Simulation summary

Task: estimate the r2SCAN meta-GGA result for a Ga atom (bonded to 4 O at 1.81 to 1.86 Å) in amorphous mixed oxide of indium, gallium and zinc in the atomic proportions 1:3:6 (quenched structure 1, no defects) (remark: such values missed their lab check; a learned potential made the glass).
Answer: ⁷¹Ga NMR quadrupolar coupling parameter C_Q 14.9 MHz and asymmetry η_Q of the quadrupole coupling tensor 0.50

Task: estimate the CCSD(T)//PBE0-D3(BJ) result for the gas-phase reaction Bi(iBu)Cl2 → BiCl2 + iBu (remark: not checked against measurements).
Answer: bond dissociation enthalpy (BDE) at 298 K 211.7 kJ/mol

Q: What does PBE0-D3(BJ)//ωB97X-D3(BJ) give for gaseous RuMeF2⁺ (quintet, cation of: difluoro(methyl)ruthenium) (remark: a ground state's spin is unsure)?
A: The triplet–quintet electronic energy gap, E(triplet) − E(quintet) is 0.22 eV.

Q: What does r2SCAN+rVV10 give for CoCp(CO)2 adsorbed on bare Ni(111) (coverage 1.20 per nm², intact)?
A: The closest bonding distance of adsorbate Co to surface Ni is 2.44 angstrom, the closest bonding distance of adsorbate C to surface Ni is 1.92 angstrom, the closest bonding distance of adsorbate O to surface Ni is 2.06 angstrom, the largest Co-C bond length change upon adsorption is 0.148 angstrom, the largest C-O bond length change upon adsorption is 0.082 angstrom and the largest change in C–C bond distance upon adsorption is -0.017 angstrom.

Q: What does ωB97M-V without VV10//ωB97X-D3(BJ) give for gaseous MoO2(OH) (name: hydroxodioxomolybdenum) (remark: not checked against measurements)?
A: The mean static electronic polarizability ⟨α⟩ is 7.20 Å³.

Task: estimate the ωB97M-V//ωB97X-D3(BJ) result for gaseous Ru(O2CH)2⁺ (quartet, cation of: bis(formato)ruthenium).
Answer: ΔE_el(quartet → doublet) 0.18 eV

Q: What does ωB97M-V/C-PCM//B3LYP-D4 give for the aqueous cleavage of the Si-O bond of Si(C2H5)(OH)2-OSiH3 (a cluster model of a low-k film or a silane's monolayer) by HF2⁻ (3 additional explicit water molecules, 1 M etchant, associative mechanism) (remark: this method missed its lab check; a lower path may exist)?
A: The activation free energy at 25 °C (largest rise from the reactants or any earlier minimum) is 63.4 kJ/mol and the log10(k_Eyring/s⁻¹) per bond at 25 °C with 1 mol/L etchant is 1.7.

Q: What does DFT (PBEsol) give for the band of the wag of SiH2 bonded to two Ge (mixed with the bend of SiH bonded to Cl and two Ge; one mode per cell) at the reacting site before the step Cl* + H* → HCl(g) (with both atoms from the first of two neighbouring top atoms that aren't dimerised (SiH-Cl and SiH-H); each site atom also has an outer H) on otherwise H-covered Ge(001)-2×1, with its top layer of Si (2.6 nm² cell) (remark: not checked against measurements; rough, from few k-points)?
A: The infrared intensity per cell, sum of the two in-plane polarizations is 46 km/mol.